crystal  space group  functional  result
BaSbAs  P2_1/m  r2SCAN meta-GGA  square root of the Fermi-surface average of v_F² 5.54 10⁵ m/s; ωp,a 2.41 eV; ωp (E ∥ b) 4.05 eV; c-axis plasma energy ħω_p 0.97 eV
Pb2TeS  R-3m  r2SCAN meta-GGA  formation energy per atom -0.56 eV atom⁻¹
Ag2HgSiSe2S2  Pmn2_1  HSE06 hybrid DFT  calculated Eg 1.10 eV
Er3Au3Sb4  I-43d  r2SCAN+rVV10  formation energy per atom -0.91 eV atom⁻¹